At the DFT-PBEsol level, Co3NiMn4 in Im-3m shows an energy of mixing from NiMn and CoMn in the Pm-3m structure of 9.471 meV/atom, a Poisson's ratio (Hill average) of 0.274, a longitudinal speed of sound in a polycrystal of 6.407 km/s, a transverse speed of sound in a polycrystal of 3.573 km/s and an elastic Debye temperature of 527.7 K.
According to vdW-DF-cx, tetragonal CoNiMn2 in P4/mmm (remark: doubtful: it includes the strain energy of another functional's geometry) has an energy of mixing from NiMn and CoMn in the Pm-3m structure of 5.647 meV/atom.